Task: estimate the vdW-DF2 result for ZrNbGe (#129).
Answer: electronic density of states near the Fermi level (within about 0.4 eV) 0.564 states/eV per atom

Task: estimate the r2SCAN result for SnPb3C2Ge2 (#25) (+1.6% biaxial strain in the (001) plane, other dimensions held).
Answer: softest optical mode frequency at q = 0 (negative if unstable) 32.84 1/cm

Q: What does PBEsol give for LiNbTe2 (#194) (remark: doubtful)?
A: The ε∞ (isotropic average) is 15.57 and the zero-frequency electronic refractive index (directional average) is 3.947.

Task: estimate the MS-PBEl result for potassium azide (#166).
Answer: electron band mass 1.10 m₀

Q: What does r2SCAN give for Ti3Co2Ir3 (P-62m)?
A: The softest optical mode frequency at q = 0 (negative if unstable) is 86.20 1/cm.

Q: What does PET-MAD-S 1.6 (machine-learned potential) give for CdHg4STe4 (#44)?
A: The volume per atom is 33.4 Å³/atom.

Task: estimate the r2SCAN+D3(BJ)-ATM result for BaLa2O4 (#227).
Answer: directionally averaged hole effective mass (harmonic mean) 1.334 m₀

Q: What does HSE06+D3 give for In2Ga2S3Se (#156) (at 4.5 GPa)?
A: The change in cell volume is -11.07 %.

Q: What does MACE-MPA-0 (machine-learned potential) give for ZrWV2 (#225)?
A: The volume per atom is 16.2 Å³/atom.

Q: What does PBEsol give for CaBe2PAs (#107) (on the lattice of SrBe2PAs)?
A: The computed smallest direct gap is 0.734 eV.

Task: estimate the PET-MAD-S 1.6 (machine-learned potential) result for BaMg2PAs (#156).
Answer: volume per atom 26.1 Å³/atom

Q: What does optB86b-vdW give for Rb3RhH6 (Fm-3m) (-2.4% uniaxial strain along [110], other dimensions held)?
A: The computed band-gap energy is 3.01 eV.